DFT results

At the r2SCAN+rVV10 level, Pu₂CrCs₂Se₆ (space group C2/m) shows a mean Bader basin volume (Cs) of 38.1 Å³, a mean Bader basin volume (Cr) of 11.4 Å³, a mean Bader basin volume (Pu) of 20.7 Å³ and a mean Bader basin volume (Se) of 35.4 Å³.